We ran DFT (r2SCAN) on tetragonal Cd4PdMg5Si10P20 (I-4) and found that its shear modulus of elasticity is 39 GPa and its Young's modulus (Y) is 101 GPa.
When monoclinic GaCsC7Sb2 (C2/m) is calculated with r2SCAN+rVV10, the incompressibility is 57 GPa.
When TlHoTe2 (R-3m) is calculated with r2SCAN+rVV10, the formation energy from the elements is -1.2 eV atom⁻¹.
We ran hybrid DFT (HSE06) on ThZr2O6 (C2/m) and found that its formation energy from the elements is -3.7 eV atom⁻¹.
When the (10-11) facet of hexagonal ZrSe2 (P63/mmc) is calculated with DFT (r2SCAN), the specific surface energy is 0.6 J m-2.
We ran DFT (r2SCAN) on the (01-12) surface of CaUO4 (R-3m) and found that its specific surface energy is 0.7 J m-2.
We ran r2SCAN+rVV10 on interstitial H in Sc4As3Te (Pm-3m) and found that its H-induced change in net cell magnetic moment (one atom added) is 0.00 μ_B.
When triclinic Re8CsTe8Se8Cl31 (P1) is calculated with HSE06+D3, the formation energy from the elements is -0.7 eV atom⁻¹.
When orthorhombic SnAcGe (Imma) is calculated with DFT (r2SCAN), the incompressibility is 57 GPa.
We ran DFT (r2SCAN) on monoclinic Sr2As7I (P21/m) and found that its atomic volume is 28 Å3/atom.
In the lab, ZnSiP2 (I-42d) shows a density of 3.39 g/cm³ (X-ray). In the lab, ZnSiP2 (chalcopyrite, I-42d) shows a smallest direct gap of 2.98 eV (A transition, pseudodirect material). We ran hybrid DFT (HSE06) on orthorhombic ZnSiP2 (Pna21) and found that its calculated lowest direct bandgap is 2.26 eV, its crystal density is 3.38 g cm⁻³ and its decomposition energy ΔEd (compound minus competing phases) is -144 meV atom⁻¹.
We ran r2SCAN+rVV10 on cubic Ga4Si7P12Te4 (P-43n) and found that its atomic volume is 19 Å3/atom.
We ran HSE06+D3 on tetragonal CdMg4Te5 (I-4) and found that its formation energy from the elements is -0.9 eV atom⁻¹.
We ran DFT (r2SCAN) on the (320) facet of orthorhombic Be3Zn2MgS6 (Pna21) and found that its specific surface energy is 0.6 J m-2.
We ran DFT (r2SCAN) on the (001) facet of tetragonal LiCs3Ge4O10 (P-421m) and found that its VBM depth below vacuum is 4.9 eV.
When a neutral aluminum vacancy defect in hexagonal Al3Zr3C5 (P63/mmc) (Al-rich) is calculated with DFT (r2SCAN), the energy of formation is 3.1 eV.
When a neutral aluminum vacancy defect in cubic Al3Na3Sb4 (I-43d) is calculated with r2SCAN+rVV10, the vacancy-induced change in total magnetic moment is 2.99 μ_B.
We ran DFT (r2SCAN) on Ti3AlN (Cmcm) and found that its magnetic moment is 0.0 μ_B/atom.
When KCdP (P63/mmc) is calculated with hybrid DFT (HSE06), the calculated Eg is 1.0 eV.
We ran DFT (r2SCAN) on orthorhombic Al4Y (Imma) and found that its magnetic moment is 0.0 μ_B/atom.
We ran DFT (r2SCAN) on tetragonal Au3Ir10Ni5 (P4/mmm) (remark: the magnetic order is undecided) and found that its maximum magnetic moment on an individual atom is 0.66 μ_B, its spontaneous magnetization is 0.00 T, its abs(P(EF)) is 0.00 % and its magnetic energy difference ΔE = E_other − EFM (lowest-energy other order) is -2 meV per magnetic atom.
We ran DFT (r2SCAN) on the (011) facet of orthorhombic ZnCd3O4 (Pmn21) and found that its specific surface energy is 1.0 J m-2.
We ran r2SCAN+rVV10 on a neutral cadmium vacancy defect in triclinic Cd8K16Te15 (P1) (Cd-rich) and found that its energy of formation is 0.5 eV.
We ran DFT (r2SCAN) on the (211) facet of tetragonal PdIr3Si2 (P-4m2) and found that its specific surface energy is 2.3 J m-2.
When monoclinic AlLuO3 (P21/m) is calculated with DFT (r2SCAN), the atomic volume is 11 Å3/atom.
We ran DFT (r2SCAN) on the (02-21) surface of Sr3MgGe5O14 (P321) and found that its specific surface energy is 1.2 J m-2.
We ran PBE0 on tetragonal CaZnC2O6 (P-4n2) and found that its formation energy from the elements is -1.9 eV atom⁻¹.
When monoclinic La5O11 (Cm) is calculated with DFT (r2SCAN), the formation energy from the elements is -2.9 eV atom⁻¹.
When orthorhombic MoWTe4 (Pmn21) is calculated with r2SCAN+rVV10, the formation energy from the elements is -0.2 eV atom⁻¹.
When cubic SnCoMnLi (F-43m) is calculated with DFT (r2SCAN), the crystal density is 6.97 g cm⁻³, the decomposition energy ΔEd (compound minus competing phases) is 134 meV atom⁻¹, the energy of cohesion is 3.31 eV atom⁻¹ and the DOS at EF is 0.45 per eV per atom.
When monoclinic Ga6ZnGe2S14 (C2) is calculated with DFT (r2SCAN), the crystal density is 3.59 g cm⁻³, the decomposition energy ΔEd (compound minus competing phases) is 21 meV atom⁻¹ and the energy of cohesion is 3.65 eV atom⁻¹.
When Sr8Hf3Ge5O24 (Pm-3m) is calculated with DFT (r2SCAN), the shear modulus of elasticity is 119 GPa and the Young's modulus (Y) is 295 GPa.